DFT results

* orthorhombic Al1 As3 Ga1 In1 (Imm2): HSE06@PBE calculated minimum direct energy gap 1.207 eV
* trigonal Al2 Co1 (P-3m1): PET-OMat-S (machine-learned potential) elastic modulus C44 47.53 GPa
* AsP (R3m), (11-20) surface, 12.7 Å film: PBE+D3(BJ) conduction band minimum below the vacuum level 4.62 eV
* Sn8Se7S (Cm): rev-vdW-DF2 calculated density 5.906 g/cc, mean nearest-neighbor separation 2.747 Å, lattice parameter along the a axis 8.827 Å, unit cell dimension b 8.377 Å, unit-cell edge length c 11.67 Å, ∠(a, c) of the conventional cell 90.01 degrees
* orthorhombic Ge2 Ni1 Pd1 (100) (Pmn2_1), 7.0 Å film: PBE vacuum work function 4.51 eV
* WMoSi4 (C2/m), (100) surface, 7.8 Å film: PBEsol N(E) within ~0.2 eV of EF 0.566 states/eV per atom
* hexagonal C2 Hg1 Pb1 Ti4 (P-6m2), bismuth dopant on a lead site (BiPb), 1 in 4: r2SCAN N(E) within ~0.4 eV of EF 0.482 states/eV per atom
* trigonal zinc sulfide (P3m1), selenium dopant on a sulfur site (SeS), 1 in 18: PBE0@PBE calculated maximum bandgap in the neighbourhood of the Fermi energy 3.867 eV, calculated HOMO-LUMO gap 3.867 eV; vs measured: undoped ZnS (sphalerite, F-43m): band gap 3.7 eV (0 K)
* HfZrS4 (P2/m): HSE06 calculated band gap Eg 1.48 eV
* B2NP (R3m): PBEsol formation energy per atom -0.35 eV per atom
* tetragonal Ge1 N8 Si5 (I-4), gallium dopant on a silicon site (GaSi) (site 2 of 2), 1 in 10: LDA ΔE_sub 2.85 eV
* AuSn2 (Pbca): LDA N(E) within ~0.4 eV of EF 0.398 states/eV per atom
* monoclinic Mo1 S3 Se3 W2 (Cm): MACE-MPA-0+D3(BJ) (machine-learned potential) volume 19.0 Å^3/atom
* orthorhombic O8 Si3 Sn1 (Cmmm), neutral hydrogen at an interstitial site (H_i), 24-atom cell, from the pure elements: LDA (remark: doubtful: it includes the strain energy of another functional's geometry) defect formation energy 2.26 eV
* rhombohedral As1 In2 N1 (R3m), neutral missing arsenic atom (VAs), 28-atom cell, from the pure elements: PBE defect formation energy -0.04 eV
* monoclinic Ge1 O4 Si1 (P2_1), neutral missing silicon atom (VSi), 24-atom cell, from the pure elements: PBE (remark: doubtful: it includes the strain energy of another functional's geometry) defect formation energy 14.65 eV
* LaAuAl3 (I4mm), (100) surface, 8.7 Å film: vdW-DF-cx (remark: doubtful: it includes the strain energy of another functional's geometry) surface energy per unit area 1.55 J/m^2
* orthorhombic Se3 Te2 Zn5 (100) (Imm2), 4.1 Å film: PET-MAD-S 1.6 (machine-learned potential) surface energy per unit area 0.32 J/m^2
* rhombohedral C2 Hf1 Ta1 (11-20) (R-3m), 9.6 Å film: r2SCAN surface energy per unit area 3.72 J/m^2
* Co2NiSi6 (P-3m1), Ge substituting for Si (next to 3 Co, 1 Ni and 6 Si), 16.7% Ge: LDA lattice parameter along the a axis 3.767 Å, unit-cell edge length c 9.300 Å, ⟨d⟩ from the doped site to its 10 NNs 2.548 Å, volumetric strain based on volume per atom 2.388 %
* alpha-platinum dioxide (P-3m1), 2D sheet, 1 layer: vdW-DF-C09 conduction band minimum below the vacuum level 5.51 eV
* cubic Fe1 Ta3 (Fm-3m): PET-OMat-S (machine-learned potential) volume 16.2 Å^3/atom
* tetragonal Pd2 Ti1 Zn1 (110) (P4/mmm), 4.6 Å film: PBEsol vacuum work function 4.45 eV
* cubic Br6 Ca1 Cs2 Zn1 (Fm-3m): LDA calculated band gap Eg 2.28 eV